We ran PBEsol on MgZn6Ga2 in Immm and found that its wavenumber of the lowest-lying optical phonon at the Brillouin zone centre (negative if imaginary) is 40.59 cm^-1.

We ran r2SCAN on a neutral Te vacancy (site 2 of 4) in HfZr2NbTe8 in P-1 (24-atom cell, from the pure elements) (remark: doubtful: it includes the strain energy of another functional's geometry) and found that its defect formation enthalpy ΔHf is 2.66 eV.

When an InZr2(1 0 0) slab in C2/m (thickness t = 11.5 Å) is calculated with r2SCAN, the specific surface energy is 1.43 J/m2.

We ran PBEsol on RbSe2Ti in C2/c and found that its average volume per atom is 31.4 A^3/atom.

We ran BEEF-vdW on a substitutional Ge impurity at the Ni site in ilmenite-type nickel titanium trioxide (1/8 substitution) (remark: not the ground state) and found that its calculated largest spacing between adjacent energy levels near the Fermi level is 0.914 eV and its calculated energy separation between the highest filled and lowest empty states is 0.000 eV.

When an ordered Sn0.4Ge0.6Se0.4Te0.6(11-20) slab in R3m (thickness t = 8.3 Å) is calculated with HSE06, the ionization energy is 5.00 eV.

When a neutral W-site vacancy in Ru3Si2W in P4/mmm (24-site supercell, all Δμ = 0 relative to the elemental phases) is calculated with rev-vdW-DF2 (remark: doubtful: it includes the strain energy of another functional's geometry), the defect formation enthalpy ΔHf is 2.93 eV.

We ran r²SCAN+SOC on the (110) surface of WN in Pm-3m (3.9 Å film) and found that its DOS near EF (about ±0.2 eV) is 0.666 states/eV per atom.

We ran r²SCAN+D3(BJ)-ATM on a GaMg4Sn(1 0 1) slab in P4/mmm (thickness t = 11.4 Å) (remark: doubtful) and found that its DOS near EF (about ±0.2 eV) is 0.469 states/eV per atom.

We ran N12 on a BaCo2Ga5(0 1 0) slab in Immm (thickness t = 17.2 Å) (remark: doubtful: it includes the strain energy of another functional's geometry) and found that its specific surface energy is 1.14 J/m2.

When AlS6Y4 in C2 is calculated with LAK, the DOS near EF (about ±0.4 eV) is 0.404 states/eV per atom.

When a sheet of HfNAt in Pmmn (1 layer) is calculated with PET-MAD-S 1.6+D3(BJ) (machine-learned potential), the cleavage energy Ecl is 0.35 J/m2.